* PtNi in Pmmn: DFT (PBEsol) atomic volume 13 Å^3/atom
* Sr2Hf2O5Te in I422, at 4 GPa: DFT (r2SCAN) (V − V<sub>0</sub>)/V<sub>0</sub> -3.302 %
* Be<sub>2</sub>Hf<sub>2</sub>AlSb in P-6m2, ε<sub>biax</sub> = -0.8% in the (0001) plane: DFT (LDA) strain perpendicular to the (0001) plane 0.719 %
* NbP in I4<sub>1</sub>md: DFT (PBEsol) lowest ω<sub>opt</sub>(Γ) (< 0 if imaginary) 184.0 cm⁻¹
* MnFe<sub>2</sub>Ni<sub>9</sub> in P-3m1, uniaxial ε_[11-20] = +3%, ε<sub>⊥</sub> = 0: DFT (PBEsol) calculated bandgap 0.0 eV
* TaNb<sub>3</sub>AsP<sub>3</sub> in Cm, ε<sub>biax</sub> = +3% in the (001) plane: DFT (PBEsol) (remark: doubtful) electronic DOS in a window of about ±0.2 eV centered on the Fermi energy 0.157 states/eV per atom
* HfTi<sub>2</sub>VS<sub>8</sub> in Pmmm, ε<sub>biax</sub> = +2% in the (100) plane: DFT (PBE) magnetic moment 0.1 Bohr magnetons per atom
* NaH<sub>2</sub>P<sub>3</sub>O<sub>9</sub> in P-1, using the NaH<sub>2</sub>As<sub>3</sub>O<sub>9</sub> cell parameters: HSE06@PBE calculated direct band gap 7.059 eV
* chalcopyrite AgGaS<sub>2</sub> in I-42d, ε<sub>biax</sub> = -2% in the (001) plane: DFT (PBE) m<sub>e</sub>* 0.14 m_e
* InGaZnO4 in R3m, +2.4% biaxial strain in the (0001) plane, other dimensions held: DFT (PBEsol) (remark: doubtful) ε(0) 13
* Ge<sub>3</sub>S<sub>2</sub>Se<sub>4</sub>, nanosheet: DFT (PBE) mean nearest-neighbour (NN) spacing 2.502 Å, vertical height h between the lowest and highest atoms 3.081 Å, unit cell dimension a 3.573 Å, unit-cell parameter b 18.50 Å, mean bond length between the Ge site and its 6 nearest neighbours 2.533 Å
* MnCoPd<sub>2</sub> in Pmmm, ε<sub>biax</sub> = +1.2% in the (100) plane: PET-OMat-S (machine-learned potential) E<sub>strained</sub> − E<sub>unstrained</sub> 3.393 meV per atom, mean in-plane stress (negative in compression) 3.182 GPa